PW6B95-D3(BJ)//ωB97X-D3(BJ) predicts that the gas-phase protolysis TiCpCl3 + HCl → TiCl4 + CpH (remark: the same calculation in ωB97M-V missed its lab check on activation energies) has an enthalpic barrier at 298 K from infinitely separated reactants along the singlet reaction path of 144.5 kJ/mol.
DFT-PBEsol gives Sr-Sn co-doped wurtzite GaN with 16.7% Sr and 16.7% Sn on the cation sites (zero pressure, single Ga$_{32}$Sr$_8$Sn$_8$N$_{48}$ SQS realization, uniform (no nucleation or domain walls) switching through the layered hexagonal structure) (remark: the same calculation in r2SCAN+rVV10 missed its lab check; real films switch at far lower fields) an intrinsic coercive field for forward switching, from the steepest slope of the energy path of 33.9 MV/cm and a homogeneous-switching coercive field from the path's steepest slope, backward of 31.1 MV/cm.
rev-vdW-DF2 predicts that the reaction Ti(NH3)CpCl* → Ti(NH3)(Cp)* + Cl* on N/Ti-terminated TiN(100) (remark: this method missed its lab check; the top lies below the separated reactants or products) has a forward barrier E$_a$,fwd, referenced to the adsorbed reactant of 0.73 eV.
RPBE//rev-vdW-DF2 gives the HfBr$_4$ + H → HfBr$_3$ + HBr reaction with all species adsorbed on Hf/N-terminated HfN(100) (remark: freeing the products takes more than this barrier; a reactant or product has no intact minimum) an activation energy relative to the separately adsorbed reactants of 3.28 eV.
rev-vdW-DF2 predicts that gaseous La2(OtBu)2(C5H5)4 in the saturated vapor over solid La2(OtBu)2(C5H5)4 (molecular crystal, space group P21/c, 2 formula units per primitive cell, hypothetical packing copied from the Er analogue) (remark: this method missed its lab check on differences between like compounds; melting and decomposition are ignored; this method overstates metal-organics' vapor pressures, on average over tenfold; a very soft mode may overstate the entropy and pressure; this functional's sublimation energies depend on the pseudopotentials) has an amount fraction at the temperature at which the equilibrium vapour pressure is 1 Torr of 0.58.
r²SCAN + T-matrix and Boltzmann transport gives the $\mathrm{Mg_{Hf}}$ defect in baddeleyite-type HfO$_2$ (defect charge +1, spin moment 1 μ$_B$, n$_{def}$ = 1×10²⁰ cm⁻³, scattering by free carriers excluded, direction-averaged) (remark: this method missed its lab check on dopants that give free carriers; leaves out scattering by the defect's spin or reorientation; the host's anharmonic force constants fit less well than usual; rough, as a distortion around the defect is nearly unstable) a κ$_{lat}$ at 300 K with the defects modeled as pure mass disorder of 12.2 W/mK.
r²SCAN+rVV10 gives HF/4H-SiC(11$\bar{2}$0) at 0.9 HF nm⁻², from the clean surface (lateral cell area of 1.07 nm²) (remark: from a provisional projection) an average ICOHP of the F-Si bonds for added F coordinated to 1 Si of -8.75 eV and an ICOBI bond index of the F–Si bonds, averaged over added F with Si coordination number 1 of 0.67.
HSE06-D3//r²SCAN+rVV10 predicts that O3 adsorbed on GaN(10-10), with one NH2 on each top Ga and one H on each top N (coverage 1.01 per nm², reacted: split into NOH2 (with NH2 from the surface, unbound) and O2 (on Ga), 1 O-O bond opened) (remark: not checked against measurements; other products may be lower) has an energy of reactive adsorption from the gas phase, negative for exothermic adsorption of -1.47 eV.
DFT (r2SCAN) predicts that a Zn atom (bonded to 4 O; 2.61 Å from the defect) at interstitial H (charge +1; as a hydroxyl; nearest metals Ga at 2.4 Å, In at 2.5 Å, Zn at 2.6 Å, Zn at 2.7 Å and In at 3.2 Å) in amorphous In-Ga-Zn-O (In:Ga:Zn = 2:1:3) (remark: not checked against measurements; a learned potential made the glass; includes a lasting rearrangement of the glass; without the cell's charged background, about 0.2 eV higher per unit of positive charge; with the core hole its sign may differ) has a Zn 1s binding energy shift in the initial-state approximation, relative to the Zn mean in the pristine film of -0.20 eV and an initial-state contribution to the Zn 1s binding energy shift, referenced to the same atom with no defect present of 0.23 eV.
rev-vdW-DF2 gives Ni(CH$_2$CHCH$_2$)$_2$_ad on the NiSi(111) facet terminated by both Ni and Si and already bearing Cl adatoms at an areal density of 5.2 nm⁻² (simulation cell of 1.16 nm² in the surface plane) (remark: the layer rearranges into a higher form than its reference, and a lower one may exist; the search may have missed a lower arrangement of the layer) a Bader charge on the adsorbate (net) of -1.16 e, a ΔΦ$_{ads}$ of -0.82 eV and a top harmonic vibrational frequency of the adsorbed species of 3172 1/cm.
r²SCAN on HSE06 geometries gives Tc on Ga's site in InGaZnO4 (P2/m) (Ga and Zn ordered in rows, charge 0, spin 2, about Cs symmetry, nucleus: In with 6 O at 2.14 to 2.22 Å, 3.64 Å from the atom with the most spin, mean of 2 alike) an e²Qq/h of ¹¹⁵In of 149 MHz and an integrated spin magnetization in the atom's Voronoi volume of 0.005 electrons.
r²SCAN+rVV10 predicts that the reaction Si2H5* → SiH2* + SiH3* (decomposition of an adsorbed fragment; the group's SiH3 moves to a surface Ge atom that is three or more bonds from its site, and its Si atom bonds to a surface Ge atom that is two bonds from its site) at the two atoms of one dimer (Ge-Si2H5 and Ge-H) on otherwise adsorbate-free Ge(001)-(2×1) (2.56 nm² slab cell) (remark: a state with two lone dangling bonds may have a lower, spin-polarized form; other bonds change too; the reference surface relaxed to a lower form) has a final-state Si–Ge bond length (shorter of the two bonds formed) of 2.38 angstrom and a longer of the two new Si-Ge bond distances in the product of 2.45 angstrom.
DFT (r2SCAN) predicts that a Ga atom (bonded to 5 O; 3.91 Å from the defect) at interstitial H (charge +1; as a hydroxyl; nearest metals Ga at 2.3 Å, In at 2.6 Å, Ga at 2.7 Å, In at 2.9 Å and In at 2.9 Å) in amorphous In-Ga oxide (In:Ga = 1:5) (remark: such values missed their lab check; a learned potential made the glass) has a ⁷¹Ga QCC (C_Q) of 12.8 MHz and a η$_Q$ of 0.61.
ωB97X-D3(BJ) gives the pre-reactive complex of the abstraction Hf(CH$_3$O)$_4$ + CH$_3$ → Hf(CH$_3$O)$_3$(HCHO) + CH$_4$ in the gas phase (doublet state) a scissile C–H bond distance of 1.11 angstrom, a bond order (Mayer) of the C–H bond broken on going from reactants to products of 0.97, a C–H distance (bond formed in the reaction) of 3.13 angstrom and a Mayer bond order for the carbon–hydrogen bond established in the course of the reaction of 0.00.
r²SCAN ΔSCF on r²SCAN+rVV10 geometries predicts that a surface O atom (bonded to Pt, and to C of the adsorbate; 0.9 Å above the adsorbate-free surface's top heavy atom) beside reacted acetic acid (split into C2H3O (on O and Pt) and OH (on Pt)) on Pt(111), with a quarter layer of O in fcc hollows (2×2) (coverage 0.94 per nm²) (remark: other products may be lower) has an O 1s binding energy (referenced to the Fermi level, calibrated to one measured line) of 530.80 eV.
r²SCAN + one-dimensional multiphonon theory with HSE06 coupling predicts that the $\mathrm{Te_{As}}$–$\mathrm{V_{As}}$ complex in cubic GaAs (total magnetization (μB): 0 for q = +2, 1 for q = +1) (remark: one charge is never the lowest (negative U); one vibration describes it poorly; from an extrapolated curve; other routes probably dominate; such values missed their lab check badly, and real capture can be far faster) has a direct nonradiative multiphonon electron capture cross section at T = 300 K, initial charge state +2 of 3.6e-14 cm².